Calculated properties

[r2SCAN+U+rVV10] Mn4(C2O4)(PO4)2·2H2O (space group P21/c): K/G = 2.93, compressional wave velocity = 5.75 km/s, shear wave velocity = 2.79 km/s, average acoustic velocity = 3.13 km/s, Debye temperature = 414 K, minimum lattice thermal conductivity κ_min = 1.2 W m⁻¹ K⁻¹
[r²SCAN] hexagonal CoIr5 (space group P-62m): Co 3d PDOS per atom integrated over occupied states = 7.6, E_F-referenced center of mass of the occupied Co 3d partial DOS = -2.87 eV, Ir 5d PDOS per atom integrated over occupied states = 7.9, E_F-referenced center of mass of the occupied Ir 5d partial DOS = -4.04 eV
[r2SCAN+rVV10] monoclinic AgCdInS3 (space group Cm): mean Bader effective charge Q_B of Ag = 0.42 e, mean Bader effective charge Q_B of Cd = 0.93 e, mean Bader effective charge Q_B of In = 1.34 e, mean Bader effective charge Q_B of S = -0.90 e
[HSE] monoclinic Cs3Sr2PaS6 (space group C2/m): calculated E_g^dir = 3.45 eV, calculated E_g^SOC = 3.34 eV, calculated lowest direct bandgap including spin-orbit interaction = 3.34 eV
[r2SCAN+rVV10] BrF3 (space group Cmc21): electron density-of-states effective mass = 2.5 mₑ, N_C (300 K) = 1e+20 cm^-3, energy of the next conduction band above the lowest one = 0.12 eV, effective mass (holes) = 1.9 mₑ, hole DOS effective mass = 1.9 mₑ, VB effective density of states at 300 K = 6.4e+19 cm^-3
[r2SCAN + spin-orbit coupling] rhombohedral Sc3TiCo8 (space group R3m): MAE/V = -0.061 MJ/m³, MCA energy = -0.0068 meV per magnetic atom, spin magnetization μ₀M = 0.59 T
[r2SCAN+U] orthorhombic MnNpO4 (space group Cmmm): imaginary dielectric function ε_2 (interband only) at 0.5 eV = 11, imaginary dielectric function ε_2 (interband only) at 0.75 eV = 9.6, imaginary dielectric function ε_2 (interband only) at 1 eV = 2.7, imaginary dielectric function ε_2 (interband only) at 1.25 eV = 1.3, imaginary dielectric function ε_2 (interband only) at 1.5 eV = 1.1, imaginary dielectric function ε_2 (interband only) at 2 eV = 2.3
[r²SCAN] CrPd9Zn2 (space group P4/mmm): formation energy from the elements = -0.27 eV per atom
[r2SCAN+rVV10] monoclinic Zn(HSeO3)2·4H2O (space group C2/c): hole effective mass m_h* at 12° from [001] = 3.2 mₑ, effective mass of holes at 12° to the bc-plane normal = 9.6 mₑ, hole effective mass along the b axis = 37 mₑ
[r2SCAN+rVV10] monoclinic LaCuTe2 (space group P2_1/c): occupied Te 5s band center relative to the valence band maximum = -11.33 eV, Te 5p PDOS per atom integrated over occupied states = 4.6, occupied Te 5p band center relative to the valence band maximum = -2.94 eV
[r2SCAN+U] monoclinic sodium nickel dioxide: conduction-band effective mass = 1.70 mₑ
[r²SCAN] TiZn15 (space group P-6m2): resistivity–mean free path product along the worst axis = 23.8 ×10⁻¹⁶ Ω m²
[r2SCAN+rVV10] trigonal RbYCdCl6 (space group P-31c): ab-plane hole mass = 10 mₑ, hole effective mass along [001] = 39 mₑ
[r²SCAN] Na4Al3Si3O12 (space group P-43n): unsigned quadrupole coupling constant (QCC) of O = 3.62 MHz, max. NQR freq. (O) = 1.07 MHz
[r2SCAN+rVV10] tetragonal Rb2MgSnTe4 (space group I-42m): energy offset between the first and second valence bands = 0.00 eV
[r²SCAN] rhombohedral V7Rh6 (space group R-3m): largest spin magnetic moment in an atom-centered sphere = 1.71 μB
[r2SCAN+U shifted to the HSE06 gap] orthorhombic CsCe2Br7 (space group Pnma): static refractive index n(0) = 1.74, high-frequency dielectric constant = 3.02, index of refraction n for 589 nm light = 1.76, static electronic birefringence = 0.031, birefringence at 589 nm = 0.034, Abbe value = 42
[HSE] InCrTe4 (space group C2/m): calculated band gap E_g = 0.00 eV
[r²SCAN] monoclinic Zr2AuAl2 (space group C2/m): imaginary dielectric function ε_2 (interband only) at 0.5 eV = 64, imaginary dielectric function ε_2 (interband only) at 0.75 eV = 42, imaginary dielectric function ε_2 (interband only) at 1 eV = 37, imaginary dielectric function ε_2 (interband only) at 1.25 eV = 29, imaginary dielectric function ε_2 (interband only) at 1.5 eV = 21, imaginary dielectric function ε_2 (interband only) at 2 eV = 16
[r²SCAN] rhombohedral Na4Pm3SmS8 (space group R-3m) (remark: 4f levels left out): calculated band gap E_g = 2.56 eV
[r²SCAN] tetragonal Sr2Ir3AgGa4 (space group P-4m2): rigidity modulus = 28.1 GPa, Young's modulus of elasticity = 77.6 GPa, Poisson's ratio = 0.38, ρ = 9.68 g/cc, K = 108 GPa, A^U = 0.85
[r²SCAN] orthorhombic V6WRu (space group Amm2): V 3d PDOS at E_F (states/eV/V atom) = 1.06, W 5d PDOS at E_F (states/eV/W atom) = 0.44, Ru 4d PDOS at E_F (states/eV/Ru atom) = 0.31
[r²SCAN] hexagonal CaRhAs (space group P-62m): unscreened free-electron (Drude) plasma energy = 3.80 eV, lowest of the three principal unscreened plasma energies = 1.00 eV, lowest-energy plasmon = 14.97 eV, solar absorptivity of the opaque material = 47 %, T_lum (film thickness 10 nm) = 37 %, width of the hyperbolic region = 0.59 eV
[r2SCAN+rVV10 shifted to the HSE06 gap] Cs2AlBS4 (space group Fddd): static refractive index n(0) = 1.93, high-frequency dielectric constant = 3.74, index of refraction n for 589 nm light = 1.98, static electronic birefringence = 0.101, birefringence at 589 nm = 0.112, Abbe value = 29
[r2SCAN+rVV10] monoclinic RbAgCdBr4 (space group P2_1/m): nearest-neighbour Cd–Br distance = 2.57 Å, nearest-neighbour Ag–Br distance = 2.64 Å, nearest-neighbour Rb–Br distance = 3.36 Å
[r²SCAN] cubic Co8N (space group Fm-3m): Co 3d PDOS per atom integrated over occupied states = 7.7, E_F-referenced center of mass of the occupied Co 3d partial DOS = -2.86 eV, N 2p PDOS per atom integrated over occupied states = 4.3, E_F-referenced center of mass of the occupied N 2p partial DOS = -7.16 eV
[r²SCAN] orthorhombic Nb2W (space group Fmmm): intensity reflection coefficient at 450 nm = 57 %, intensity reflection coefficient at 550 nm = 57 %, intensity reflection coefficient at 633 nm = 59 %, intensity reflection coefficient at 650 nm = 59 %
[r²SCAN] La6MgIn (space group P4/mmm) (remark: elastically unstable): ρ = 6.04 g/cc
[r2SCAN+rVV10 shifted to the HSE06 gap] monoclinic NaTl2InI4 (space group P2/m): static refractive index n(0) = 2.37, high-frequency dielectric constant = 5.62, index of refraction n for 589 nm light = 2.65, static electronic birefringence = 0.028, birefringence at 589 nm = 0.031, direct absorption onset at α = 1 μm⁻¹ = 2.15 eV
[r²SCAN] huntite-type lanthanum scandium borate: electron mass parallel to the c-axis = 46 mₑ
[r2SCAN+U+rVV10] trigonal CaMn2I6 (space group P-31m): Neel temperature = 5.6 K, T_MFA = 11 K, Curie-Weiss temperature θ_CW = 6.0 K, magnon energy bandwidth = 2.4 meV, speed of the fastest magnons = 0.28 km/s, minimum spin-wave velocity = 0.12 km/s
[r²SCAN] monoclinic YbIn2O(BO3)2 (space group C2): atomic volume = 14.5 Å^3/atom